The S self-interstitial (S_i) in ZnCdS2 [Pmc21] was studied in r2SCAN with HSE06 band edges, where its number of unpaired electrons (q = +1) equals 1 and its number of unpaired electrons (q = 0) equals 0.00.

The (10-11) surface plane of ZnZr5Sb3 [P63/mcm] (Zn-terminated, with Zr beneath) was studied in r²SCAN, where its electron work function equals 3.7 eV.

The (100) surface plane of Bi7O5F11 [C2] (F-terminated, with BiF beneath) was studied in r²SCAN, where its γ_surf equals 0.4 J/m².

A Se vacancy defect (Vac_Se) in Sn2TeSe6 [C2/m] (atomic position 4i: 0.17, 0, 0.09) was studied in r2SCAN+rVV10 with HSE06 band edges (remark: further charges may be stable), where its E_ZPL (hole capture, initial charge +1) equals 0.37 eV, its relaxation energy for hole capture in charge state +1 equals 0.46 eV, its average phonon energy for hole capture in charge state +1 equals 12 meV, its lower bound on the Huang–Rhys factor S for hole capture in charge state +1 equals 38.0 and its classical barrier ΔE_b for non-radiative hole capture in the +1 charge state equals 0.00 eV.

Within r2SCAN with HSE06 band edges, a Ga-on-Zn antisite (Ga_Zn) in Ga2ZnGeN4 [I-42m] (equilibrated with the crystal's decomposition phases) is found to have an energy of formation for net charge +1 with the electron chemical potential at the VBM of -1.76 eV and an energy of formation for net charge 0 with the electron chemical potential at the VBM of 1.21 eV.

Within HSE06, a S–Al defect pair (S_Si–Al_Si) in diamond cubic silicon [Fd-3m] (remark: shallow levels aren't counted) is found to have a highest stable charge state of 1 e and a most negative stable charge state of 0 e.

Within r2SCAN+rVV10 with HSE06 band edges, In vacancy in AgInGeTe4 [I-4] (in the growth that favours it most) (remark: further charges may be stable) is found to have an energy of formation for net charge 0 with the electron chemical potential at the VBM of 1.68 eV, an energy of formation for net charge -1 with the electron chemical potential at the VBM of 1.71 eV, an energy of formation for net charge -2 with the electron chemical potential at the VBM of 2.65 eV and an energy of formation for net charge -3 with the electron chemical potential at the VBM of 3.71 eV.

Within HSE06, Cu in an interstitial position (Cu_i) in corundum (aluminum oxide) (remark: the host may rearrange around Cu_i(-1); shallow levels aren't counted) is found to have a most negative stable charge state of -1 e.

Within r2SCAN with HSE06 band edges, interstitial H in InGa7As8 [F-43m] is found to have a (−/+) CTL above the VBM of 0.76 eV and a (−/+) CTL below the CBM of 0.29 eV.

Within r2SCAN+rVV10, the (1-12) surface plane of C10H9AgF3N3O3S [P-1] (terminated by 2 F, with H (out of 4 H), H, C (out of CONH), C (out of C4ON), CF, ON (out of CONS), a half-occupied layer of C4H6, CS (out of CONS), C, C3ON (out of C4ON), ONH (out of CONH), Ag, 3 H (out of 4 H) and 2 F beneath) is found to have a calculated E_g,surf of 3.43 eV.

A Ge vacancy defect (Vac_Ge) in CuLa3GeSe7 [P63] was studied in r2SCAN+rVV10 with HSE06 band edges, where its (+/2+) CTL above the VBM equals 0.55 eV, its (+/2+) CTL below the CBM equals 1.59 eV, its (0/+) CTL above the VBM equals 0.85 eV, its donor ionization energy (0/+) equals 1.29 eV, its (2−/0) CTL above the VBM equals 0.93 eV and its (2−/0) CTL below the CBM equals 1.21 eV.

The (110) surface plane of Hg2AgBS4 [Pmn21] (Ag-terminated, with S beneath, from the bulk band edges) was studied in HSE06, where its ionisation energy equals 6.0 eV.

The (101) surface plane of AlHo2 [Pnma] (Ho-terminated, with Al and 2 Ho beneath) was studied in r²SCAN, where its electron work function equals 3.4 eV.

A Cr dopant on a Si site (Cr_Si) in orthorhombic silicon disulfide (in the growth regime where the defect forms most readily) was studied in r2SCAN+rVV10 with HSE06 band edges, where its energy of formation for net charge +2 with the electron chemical potential at the VBM equals 2.18 eV, its energy of formation for net charge +1 with the electron chemical potential at the VBM equals 1.20 eV, its energy of formation for net charge 0 with the electron chemical potential at the VBM equals 1.61 eV, its energy of formation for net charge -1 with the electron chemical potential at the VBM equals 3.47 eV and its energy of formation for net charge -2 with the electron chemical potential at the VBM equals 7.55 eV.

La on Zr's site next to a vacancy of O in ZrSiO4 [I41/amd] was studied in HSE06, where its (+/2+) CTL above the VBM equals 0.13 eV, its (+/2+) CTL below the CBM equals 6.32 eV, its (−/+) CTL above the VBM equals 3.69 eV, its (−/+) CTL below the CBM equals 2.76 eV, its (2−/−) CTL above the VBM equals 6.23 eV and its (2−/−) CTL below the CBM equals 0.22 eV.

Within r2SCAN+rVV10 with HSE06 band edges, a Se-on-Mo antisite (Se_Mo) in 3R-molybdenum sulfide selenide (in the growth regime where the defect forms most readily) is found to have an energy of formation for net charge +2 with the electron chemical potential at the VBM of 4.44 eV, an energy of formation for net charge +1 with the electron chemical potential at the VBM of 3.54 eV, an energy of formation for net charge 0 with the electron chemical potential at the VBM of 3.45 eV, an energy of formation for net charge -1 with the electron chemical potential at the VBM of 4.04 eV, an energy of formation for net charge -2 with the electron chemical potential at the VBM of 5.15 eV and an energy of formation for net charge -3 with the electron chemical potential at the VBM of 7.05 eV.